DFT results

| formula | symmetry | system | functional | remark | result |
|---|---|---|---|---|---|
| Pb3ZrTi2O9 | P4mm | neutral Pb vacancy (site 3 of 3), 30-atom cell | PBE+U | doubtful: the moment doesn't fit the electron count, so bands are partly filled on this k-mesh | net spin magnetisation per cell 0.955 μB; largest local magnetic moment (spin contribution) 0.110 μB |
| willemite-II Si3N4 | I-43d | C substituting for N, 1 in 16 | LDA | doubtful | net spin magnetisation per cell 1 μB |
| MnVO4 | Cmmm | neutral manganese-on-vanadium antisite defect (Mn_V), 24-site supercell | HSE06 | - | net spin magnetisation per cell 18 μB; largest local magnetic moment (spin contribution) 2.662 μB |
| Ge2Si | F222 | Mn substituting for Si, under -1% of biaxial strain in the (110) plane ({100} on the underlying cubic axes), 1 in 10 | PBEsol | - | net spin magnetisation per cell 3 μB; largest local magnetic moment (spin contribution) 3.054 μB |
| CrF3 | R-3c | hydrogen substitutional on fluorine (HF), 1 out of 24 | vdW-DF2 | - | net spin magnetisation per cell 24 μB; largest local magnetic moment (spin contribution) 2.769 μB |
| ordered Mg0.5Zn0.5O | P3m1 | neutral zinc vacancy defect (VZn) (site 1 of 3), 36-site supercell | optB88-vdW | - | net spin magnetisation per cell 1.933 μB; largest local magnetic moment (spin contribution) 0.380 μB |
| Cd3ZnSe3Te | P3m1 | antimony substitutional on tellurium (SbTe), 1 out of 4 | PBEsol | doubtful: the moment doesn't fit the electron count, so bands are partly filled on this k-mesh | net spin magnetisation per cell 0.557 μB; largest local magnetic moment (spin contribution) 0.107 μB |
| antifluorite Na2O | - | neutral sodium vacancy defect (VNa), 48-site supercell | r²SCAN | - | net spin magnetisation per cell 1 μB; largest local magnetic moment (spin contribution) 0.150 μB |